{"compound": "monazite-type strontium selenate(001)", "system": "6.9-Å-thick slab", "method": "PBEsol+D3(BJ)", "VBM depth below vacuum [eV]": 7.46}
{"compound": "ordered Ta1.6Nb0.4C", "space_group": "No. 2", "system": "V_{Ta} (q = 0) (site 2 of 4), 30-site supercell", "method": "r2SCAN", "electronic DOS in a window of about ±0.4 eV centered on the Fermi energy [states/eV per atom]": 0.386}
{"compound": "Bi2PbSeTe3", "space_group": "No. 6", "method": "rev-vdW-DF2", "V/N [A^3/atom]": 33.3}
{"compound": "O12ReSc6(10-11)", "space_group": "No. 148", "system": "11.7-Å-thick slab", "method": "HISS", "total magnetic moment per atom [μB/atom]": 0.05}